First-principles data

We ran DFT-HSE06 on the NiAg$_2$Cu$_4$(11$\bar{2}$0) surface (#160) (6.6 Å thick film) (remark: doubtful) and found that its work function is 4.12 eV.
We ran DFT-HSE06 on the Hf$_2$MoZn$_2$(100) surface (#65) (7.3 Å thick film) and found that its work function is 3.56 eV.
We ran DFT-HSE06 on a slab cut parallel to the (110) plane of Ta$_3$MnRu$_2$ (ca. 9 Å thick, outermost manganese exchanged for vanadium) (remark: doubtful) and found that its work function is 4.61 eV.
When the Nb$_2$Co$_2$GaSb(110) surface (#122) (6.1 Å thick film) is calculated with DFT-PBEsol, the work function is 4.24 eV.